Formula, Symmetry, Case, Method, Result
InGaPAs, R3m, "+2% biaxial strain in (0001), no Poisson relaxation", PBE, mean distance to the nearest neighbour 2.488 Å; shortest distance from Ga to its first shell of neighbours 2.398 Å; longest distance from Ga to its first shell of neighbours 2.564 Å
PtNiGe2, Pmc21, "-3% uniaxial strain along [001], other dimensions held", PBEsol, mean distance to the nearest neighbour 2.374 Å; shortest distance from Ge to its first shell of neighbours 2.353 Å; longest distance from Ge to its first shell of neighbours 2.856 Å
Al5GaN6, P4/mmm, on the lattice of Al5InN6, r²SCAN, mean distance to the nearest neighbour 2.057 Å; mean distance from the Ga site to its 6 nearest neighbours 2.117 Å
PbCd3S2Se2, Cm, "+2% biaxial strain in (100), no Poisson relaxation", PBEsol, mean distance to the nearest neighbour 2.640 Å; shortest distance from Se to its first shell of neighbours 2.653 Å; longest distance from Se to its first shell of neighbours 2.930 Å
ordered In0.8Ga0.2Bi, I-4m2, at the lattice parameters of In4GaSb5, PBE, mean distance to the nearest neighbour 2.827 Å; mean distance from the Bi site to its 4 nearest neighbours 2.840 Å
wurtzite gallium(III) phosphide, P63mc, "+1.5% biaxial strain in (0001), no Poisson relaxation", PBE, mean distance to the nearest neighbour 2.403 Å; shortest distance from Ga to its first shell of neighbours 2.403 Å; longest distance from Ga to its first shell of neighbours 2.408 Å
Ta2Si (ditantalum silicide), I4/mcm, "+1.5% biaxial strain in (001), no Poisson relaxation", PBEsol, mean distance to the nearest neighbour 2.609 Å; shortest distance from Si to its first shell of neighbours 2.522 Å; longest distance from Si to its first shell of neighbours 2.652 Å
IrSbSe, Pca21, at the lattice parameters of IrSbS, PBEsol, mean distance to the nearest neighbour 2.481 Å; mean distance from the Se site to its 4 nearest neighbours 2.490 Å